{"compound": "anatase-phase TiO₂ in which 2 Y and 1 W replace Ti atoms in a cell of 16 formula units", "system": "stress-free P1 cell, most stable atomic arrangement found, axes from the ideal anatase lattice (a ≤ b), evaluated for a single domain at 0 K with strain clamped", "method": "DFT-LDA", "remark": "the same calculation in r2SCAN+rVV10 missed its lab check; seems to include a switch that may be irreversible; the cell is polar, so this may be a frozen ferroelectric's response", "permittivity between fields of ±1 MV/cm (along b)": 78.0, "polarization induced by 1 MV/cm (along b, in the stiffer sense) [μC/cm²]": 3.89, "energy density stored at 1 MV/cm (along b, in the stiffer sense) [J/cm³]": 1.92, "polarization induced by 1 MV/cm (along b, in the softer sense) [μC/cm²]": 9.74, "energy density stored at 1 MV/cm (along b, in the softer sense) [J/cm³]": 2.50}
{"compound": "N₂/InP(110), clean surface", "system": "coverage 0.68 × 10¹⁴ cm⁻², molecular state", "method": "ωB97M-V//r²SCAN+rVV10", "remark": "the same calculation in r2SCAN+rVV10 missed its lab check", "adsorption energy (negative if bound) [eV]": -0.23}
{"compound": "hydroxylated (101) face of α-cristobalite SiO₂ with 4.9 OH nm⁻² present as single silanols", "system": "band of the bend of OH bonded to Hf (mixed with the torsion of OH bonded to Si; one mode per cell) at the reacting site after the step Hf-O-H* + TiCl4 → Hf-O-TiCl3* + HCl (earlier: HfCl4 binds at O-H and loses Cl as HCl, then H2O replaces the grafted group's Cl with OH, releasing HCl (three times)), computational cell 1.6 nm² in area", "method": "r²SCAN+rVV10", "remark": "the product may have lower forms", "share of the named motion in the band [%]": 65}
{"compound": "otherwise clean 2×1-reconstructed Si₀.₅Ge₀.₅(001)", "system": "reaction Cl* + H* → HCl(g) (recombinative desorption) at the two atoms of one dimer (Si-Cl and Si-H), slab model with a 2.46 nm² lateral cell", "method": "transition-state theory on rev-vdW-DF2//r²SCAN+rVV10", "remark": "r2SCAN+rVV10 missed its lab check on barriers; a lower path may exist; one random arrangement of the alloy; the saddle may be that of another motion", "log10 of the rate constant of crossing the barrier in s⁻¹ (400 °C)": -4.2, "log10 of the rate constant of crossing the barrier in s⁻¹ (600 °C)": 0.2, "log10 of the rate constant of crossing the barrier in s⁻¹ (800 °C)": 3.0, "log10 of the rate constant of crossing the barrier in s⁻¹ (1000 °C)": 4.9}
{"compound": "diffusion of Si along the Σ3 (111) symmetric tilt grain boundary with a [1-10] tilt axis in bcc W", "method": "DFT (PBEsol)", "remark": "the same calculation in r2SCAN missed its lab check", "migration barrier of the Si interstitial or interstitialcy (along [1-10]) [eV]": 2.34, "migration barrier of the Si interstitial or interstitialcy (along [11-2]) [eV]": 2.34}
{"compound": "rocksalt-structured GaN with 8.33% of its cation sites taken by Zn and 8.33% by Sn", "system": "0 GPa, Ga₄₀Zn₄Sn₄N₄₈ quasirandom supercell, single configuration", "method": "DFT (PBEsol)", "remark": "not checked against measurements", "lattice constant a [Å]": 4.266}
{"compound": "monoclinic HfO₂", "system": "P incorporated on the O sublattice, threefold-coordinated O site, -1 charge state, off-center P, free-carrier scattering neglected, defect concentration 1×10²⁰ cm⁻³, directionally averaged", "method": "r²SCAN + T-matrix and Boltzmann transport", "remark": "this method missed its lab check on dopants that give free carriers; the defect's scattering is probably a little low; the host's anharmonic force constants fit less well than usual", "lattice thermal conductivity at 300 K (free paths limited by boundaries to 20 nm) [W/(m K)]": 4.48, "lattice thermal conductivity at 300 K (free paths limited by boundaries to 100 nm) [W/(m K)]": 6.54, "lattice thermal conductivity at 300 K (free paths limited by boundaries to 1000 nm) [W/(m K)]": 8.93}
{"compound": "reduced-density amorphous InGaZnO₄ (ρ = 5.24 g cm⁻³)", "system": "O atom (bonded to 3 In and 1 Zn; 3.64 Å from the defect) at an O vacancy with one H 2.8 Å away (charge -1; as H on metal; the missing O was bonded to 2 Ga and 2 Zn; the metals nearest to the vacant site are Ga at 1.5 Å, Ga at 1.6 Å, Zn at 2.5 Å, Zn at 2.8 Å and Ga at 3.6 Å)", "method": "LAK on r²SCAN geometries", "remark": "such values missed their lab check; a learned potential made the glass; metals trap two of the electrons, and in HSE06 such forms are almost never as stable as charge +1; the sign means little, as η is near 1", "quadrupole coupling C_Q of ¹⁷O [MHz]": 2.30}
{"compound": "wurtzite GaN", "system": "B incorporated on the Ga sublattice next to Be at an interstitial site, charge 0, atom: N with 1 B at 1.44 Å, 1 Be at 1.64 Å and 2 Ga at 1.97 Å, 1.4 Å from the defect", "method": "PBEsol ΔSCF on r²SCAN geometries", "remark": "such values missed their lab check", "core-level N 1s binding-energy shift (relative to the perfect crystal) [eV]": -0.06}
{"compound": "a-In-Ga-O (cation ratio In:Ga = 2:1)", "system": "O atom (bonded to 3 In and 1 Ga; 2.66 Å from the defect) at interstitial H (charge -1; as H on metal; nearest metals Ga at 1.6 Å, In at 2.5 Å, In at 2.8 Å, In at 3.0 Å and Ga at 3.2 Å)", "method": "LAK on r²SCAN geometries", "remark": "such values missed their lab check; a learned potential made the glass; usually not the lowest form at this charge", "quadrupole coupling C_Q of ¹⁷O [MHz]": 1.97}
{"compound": "HfZrO4", "space_group": "Pc", "system": "Sb on Hf's site, net spin 1 μB at charge 0 and 0 μB at charge -1", "method": "hybrid DFT (HSE06)", "remark": "one charge is never the lowest (negative U); the host also self-traps holes; such energies were too low in their lab check", "vertical emission energy if radiative (hole capture at charge -1) [eV]": 1.77, "vertical photoionization energy (hole release from charge 0) [eV]": 4.09}
{"compound": "gaseous CH2FI", "system": "name: fluoroiodomethane", "method": "G0W0@ωB97X-D3(BJ)//ωB97X-D3(BJ)", "binding energy of occupied level 1 (counted from the highest, with levels of like energy grouped) [eV]": 10.1, "binding energy of occupied level 2 (counted from the highest, with levels of like energy grouped) [eV]": 12.2, "binding energy of occupied level 3 (counted from the highest, with levels of like energy grouped) [eV]": 14.1, "binding energy of occupied level 4 (counted from the highest, with levels of like energy grouped) [eV]": 16.5, "binding energy of occupied level 5 (counted from the highest, with levels of like energy grouped) [eV]": 18.0, "binding energy of occupied level 6 (counted from the highest, with levels of like energy grouped) [eV]": 18.0}